1. rhombohedral GeTe, nitrogen at the tellurium position: DD-RSH-CAM r_min(N–Ge), charge state q = -3 1.91 Å, displacement of N from the lattice site in charge state -3 1.21 Å